Within r2SCAN, a Ga–Si defect pair (Ga(Hf)–Si(Hf)) in HfZrO4 (HZO) (Pc, No. 7) (polar orthorhombic phase, Hf and Zr in alternate (001) planes, charge -1) (remark: such values missed their lab check) is found to have an O 1s binding energy shift from the defect-free crystal in the initial-state approximation, for one atom 2.8 Å from the defect centre (lower value of 2 site types at this distance) of -0.18 eV, an initial-state chemical shift of the oxygen 1s binding energy, referenced to the perfect lattice, for the atom with the higher value of 2 distinct kinds lying 2.8 Å from the centre of the defect of 0.16 eV, an initial-state chemical shift of the oxygen 1s binding energy for one atom 3.3 Å from the centre of the defect, referenced to the perfect lattice of -0.22 eV, an initial-state chemical shift of the oxygen 1s binding energy for one atom 3.5 Å from the centre of the defect, referenced to the perfect lattice of -0.54 eV, an initial-state chemical shift of the oxygen 1s binding energy for one atom 3.6 Å from the centre of the defect, referenced to the perfect lattice of -0.13 eV and an initial-state chemical shift of the oxygen 1s binding energy for one atom 4.3 Å from the centre of the defect, referenced to the perfect lattice of -0.73 eV.
Within HSE06-D3(BJ)//r2SCAN+rVV10, the reaction [I]* + Hf(NMe2)4 → NMe2* + [I]Hf(NMe2)3 (Hf(NMe2)4 = tetrakis(dimethylamido)hafnium) at a full inhibitor layer of iodoethane (bound by EtI → C2H5* + I*; 1.7 per nm²), less one molecule per cell, on amorphous HfO2 with 6.7 OH/nm² (1.19 nm² cell) (remark: not checked against measurements; one patch of a glass that a learned potential made; other bonds change too; the separated products may be too high) is found to have an overall reaction energy, separated reactants to separated products of -0.53 eV.
Within transition-state theory on RPBE//r2SCAN+rVV10, the reaction O-SiMe3* + MoO2Cl2 → O-MoO2Cl* + SiMe3Cl (inhibitor's displacement; following O-H* + SiMe3(NMe2) → O-SiMe3* + HNMe2; the grafted Si is bonded to one O of the surface) on α-cristobalite SiO2(101) with 4.9 single silanols per nm² (1.63 nm² cell) (remark: not checked against measurements) is found to have a log10 of the reaction rate per free site in s⁻¹ from the gas at 1 Torr and 100 °C of -41.9, a log10 of the reaction rate per free site in s⁻¹ from the gas at 1 Torr and 200 °C of -33.3, a log10 of the reaction rate per free site in s⁻¹ from the gas at 1 Torr and 300 °C of -27.7 and a log10 of the reaction rate per free site in s⁻¹ from the gas at 1 Torr and 400 °C of -23.7.
Within transition-state theory on HSE06-D3(BJ)//r2SCAN+rVV10, the reaction N-H* + WCl5 → N-WCl4* + HCl at a full inhibitor layer of acetic acid (bound by AcOH + NH2* → C2H3O2* + NH3; 4.3 per nm²) on amorphous Si3N4 surface with 4.3 NH2 nm⁻² and 4.3 NH nm⁻² (1.16 nm² cell, gas at 10 Pa) (remark: not checked against measurements; its edge-sharing tetrahedra may be unusually reactive; one patch of a glass that a learned potential made; the slab has a lower form; with estimated vibrations) is found to have a log10 of net reaction events per site per second at 250 °C, disregarding competing reactions of -7.5, a log10 of net reaction events per site per second at 400 °C, disregarding competing reactions of -6.3 and a log10 of net reaction events per site per second at 550 °C, disregarding competing reactions of -5.5.
A Cl atom (bonded to Mo, and to Ni of the surface) of intact adsorbed MoCl5 on bare NiSi(010), in the setting Pnma, whose b is the shortest axis (coverage 0.89 per nm²) was studied in RPBE ΔSCF on r2SCAN+rVV10 geometries (remark: not checked against measurements; the thin slab distorts; the surface is metastable, as it has a lower form; partly dissociated, with a bond stretched by over 18%; at best metastable, as a reacted form is lower), where its BE(Cl 2p3/2) + Φ(adsorbate-free surface) − BE(Cl 2p3/2, Cl bonded to H in HCl gas) equals -4.44 eV.
wurtzite GaN with 16.7% Zn and 16.7% Ge on the cation sublattice (stress-free, one quasi-random Ga32Zn8Ge8N48 cell) was studied in r2SCAN+rVV10 (remark: not checked against measurements), where its piezoelectrically stiffened longitudinal sound velocity along the c axis equals 7.96 km/s.
A Ga atom (bonded to 6 O; 3.54 Å from the defect) at an O vacancy holding one H (charge -1; as H on metal; the missing O was bonded to 1 In, 1 Ga and 1 Zn; nearest metals In at 1.5 Å, Ga at 1.6 Å, Ga at 2.6 Å, Ga at 3.5 Å and Ga at 3.6 Å) in amorphous form of InGaZnO4 was studied in r2SCAN (remark: such values missed their lab check; a learned potential made the glass; the structure isn't a minimum in HSE06; metals trap two of the electrons, and in HSE06 such forms are almost never as stable as charge +1), where its ⁷¹Ga NMR quadrupolar coupling parameter C_Q equals 6.8 MHz and its electric-field-gradient (EFG) asymmetry η equals 0.55.
the dissociation step *CHCC → *CH + *C2 on the (321) facet of Mo was studied in rev-vdW-DF2 (remark: not checked against measurements), where its reaction energy relative to isolated adsorbed species, without coadsorbate interactions equals -0.21 eV.
Within ωB97M-V//ωB97X-D3(BJ), the fragmentation pathway [COCl2]⁺ → ClCO + [Cl]⁺ (gas phase) (remark: not checked against measurements) is found to have a dissociation energy D_0 of 4.89 eV.
hydrogen interstitial near the heterointerface of an amorphous HfO2 film on amorphous SiO2 (0.5 Å into the amorphous SiO2 from interface 2, bonded to 1 O at charge +1, bonded to 1 Si at charge -1) was studied in HSE06 (remark: one site in one model), where its total spin moment in charge state -1 equals 0.00 μ_B, its distance from the H atom to its nearest bonded neighbor, Si, in the -1 charge state equals 1.447 angstrom and its Q(H) from IAO analysis, charge state -1 equals -0.17 e.
the second transition state in the aqueous cleavage of the Si-H bond of SiH2(SiH3)-H (a cluster model of silicon) by HF2⁻ (3 further explicit waters, etchant at 1 mol/L, associative path; at this point: Si-H breaks and H transfer) was studied in B3LYP-D4/C-PCM, where its distance between the central Si and the leaving H equals 1.827 angstrom and its magnitude of the imaginary frequency ν‡ equals 374 cm^-1.
The reaction MoCl5 → MoCl4* + Cl* at a full inhibitor layer of pyridine (bound by pyridine → C5H4N* + ½ H2; 4.7 per nm²) on bare Cu(111) surface (1.48 nm² cell, gas at 10 Pa) was studied in transition-state theory on r2SCAN+rVV10 (remark: not checked against measurements; a product has no bond to the surface, and might desorb; each molecule is taken to wait as the bound ion; from a constrained structure, not a true saddle; the adsorbed precursor is ionized, so this holds only at about one per cell; the inhibitors move aside, over an unknown barrier; the product can fall back, so it assumes a further step that takes 1 s; the top may be a constrained point on the way into the layer; with estimated vibrations), where its log10 of net reaction events per site per second at 250 °C, disregarding competing reactions equals -6.0, its log10 of net reaction events per site per second at 400 °C, disregarding competing reactions equals -4.8 and its log10 of net reaction events per site per second at 550 °C, disregarding competing reactions equals -4.0.
a single Ru adatom on two layers of pseudomorphic Ir on Rh(111) was studied in transition-state theory on r2SCAN+rVV10 with PBEsol's prefactor (remark: not checked against measurements; the program warned about an electronic state; functionals disagree on its spin; the slab's magnetism may be an artefact; the added element's arrangement is assumed), where its hopping rate per path in the easiest direction at 25 °C equals 4e+08 s⁻¹, its hopping rate per path in the easiest direction at 100 °C equals 2.4e+09 s⁻¹, its hopping rate per path in the easiest direction at 250 °C equals 1.8e+10 s⁻¹ and its hopping rate per path in the easiest direction at 400 °C equals 5.4e+10 s⁻¹.
Within LC-ωPBE-D3(BJ)/SMD//B3LYP-D4, the aqueous cleavage of the Si-C bond of Si(OH)3-CH2SiH3 (a cluster model of SiC or SiCO) by water (3 further explicit waters, in pure water, associative path) (remark: this method missed its lab check; in ωB97M-V/SMD it lies below a neighboring minimum, so is no barrier from that side) is found to have a free energy of TS1 with respect to the isolated reactants at 25 °C (Si–O formation with 2 H transfers) of 107.5 kJ mol⁻¹.
Within r2SCAN, Sn-doped m-Hf0.5Zr0.5O2 (P21/c), 6.25 cat% Sn (stress-free, one quasi-random Hf15Zr15Sn2O64 cell) is found to have an average low-frequency dielectric constant at constant strain of 18.7, a lowest principal low-frequency permittivity at constant strain, electronic plus ionic of 15.4, an intermediate principal static dielectric constant at constant strain of 19.5 and an ε_max^S (static, largest principal value) of 21.3.
Within ωB97M-V//ωB97X-D3(BJ), the gas-phase dissociation TiCpH2⁻ → TiH2⁻ + Cp (remark: not checked against measurements; a ground state's spin is unsure) is found to have a dissociation energy D_0 of 4.49 eV.
Within HSE06 on r2SCAN geometries, an In atom (bonded to 6 O; 3.41 Å from the defect) at interstitial H (charge +1; as a hydroxyl; nearest metals Ga at 2.3 Å, In at 2.6 Å, In at 2.8 Å, In at 3.0 Å and In at 3.0 Å) in non-crystalline In-Ga oxide of metal composition In:Ga = 3:1 (remark: such values missed their lab check, which had only other elements; a learned potential made the glass) is found to have a ¹¹⁵In quadrupolar coupling constant C_Q of 298 MHz.
gaseous SnCl2(NMe2) (name: dichloro(dimethylamido)tin) was studied in B2GP-PLYP-D3(BJ)//ωB97X-D3(BJ) (remark: not checked against measurements), where its vertical ionisation energy (VIE) equals 8.86 eV, its adiabatic ionisation energy equals 7.94 eV, its VEA equals 2.52 eV, its adiabatic EA equals 3.12 eV and its vertical electron detachment energy of the anion equals 3.75 eV.
Ag_Ir in Ir(100) (site depth 1.8 Å) was studied in r2SCAN+rVV10 on rescaled rev-vdW-DF2 geometries (remark: the same calculation in rev-vdW-DF2 missed its lab check on pure metals; the real surface reconstructs, unlike this one), where its E_sub (Ag replacing Ir, solid Ag and Ir as references) equals 1.76 eV and its energy of the impurity at this site relative to the same kind of site 3.8 Å deep (negative means more stable here) equals 0.35 eV.
gaseous FeF(CO)3 (name: tricarbonylfluoroiron) was studied in B2GP-PLYP-D3(BJ)//ωB97X-D3(BJ) (remark: not checked against measurements; a ground state's spin is unsure; spin-contaminated), where its vertical ionisation energy (VIE) equals 8.17 eV, its adiabatic ionisation energy equals 7.56 eV, its VEA equals 1.36 eV and its adiabatic EA equals 2.06 eV.
Within transition-state theory on rev-vdW-DF2//r2SCAN+rVV10, tetrakis(dimethylamido)hafnium adsorbed on a full inhibitor layer of isopropanol (bound by iPrOH → C3H7O* + ½ H2; 3.8 per nm²) on bare Ru(0001) (1.57 nm² cell, gas at 10 Pa) (remark: not checked against measurements; with estimated vibrations) is found to have a log10 θ_mol,eq (fractional, non-reactive) at 250 °C of -11.3.
Within r2SCAN, an In atom (neighbours O at 2.17, 2.19, 2.21, 2.29, 2.29 and 2.34 Å; nearest metal Ga at 3.18 Å; 2.3 Å from the defect) at an O vacancy holding one H (charge 0; as H on metal; the missing O was bonded to 1 In, 2 Ga and 1 Zn; nearest metals Ga at 1.8 Å, Zn at 2.1 Å, In at 2.3 Å, Ga at 2.5 Å and Ga at 3.5 Å) in non-crystalline In–Ga–Zn oxide with [In]:[Ga]:[Zn] = 1:4:1 (remark: not checked against measurements; a learned potential made the glass; it may ionize in a larger cell; this method's Ga and In couplings were 30 to 70% too small in two measured radicals; the isotropic part lacks core polarization; this form is never the stable one in HSE06) is found to have an isotropic hyperfine constant A_iso of ¹¹⁵In of 284 MHz, a ¹¹⁵In A-tensor principal value (smallest by absolute value) of 282 MHz, a ¹¹⁵In HFCC (intermediate-magnitude principal component) of 282 MHz and a principal ¹¹⁵In hyperfine coupling constant of greatest magnitude of 287 MHz.
Within r2SCAN+rVV10, the band of the Al-O stretch of OH bonded to two Al and Hf (mixed with the motion of the slab's own bonds; skeletal bend at Al bonded to six O; one mode per cell) at the reacting site before the step O-HfCl3* + H2O → O-HfCl2(OH)* + HCl (earlier: HfCl4 binds at O-H and loses Cl as HCl) on hydroxylated α-Al2O3(0001), with 15.3 bridging OH per nm² (1.4 nm² cell) (remark: such values missed their lab check in r2SCAN+rVV10; less sure, as it couples to atoms that were held) is found to have a harmonic normal-mode frequency of 631 cm^-1 and a harmonic frequency with H replaced by D of 597 cm^-1.
Within r2SCAN, antipolar orthorhombic Pbca Hf0.5Zr0.5O2 with a germanium cation fraction of 6.25% (clamped to the polar phase's (111) plane at +2% biaxial strain, in its own lowest orientation, one quasi-random Hf15Zr15Ge2O64 cell) (remark: not checked against measurements) is found to have a min(apc, bpc, cpc) of 5.073 angstrom, an intermediate pseudocubic lattice parameter of 5.092 angstrom and a longest edge of the pseudocubic cell of 5.288 angstrom.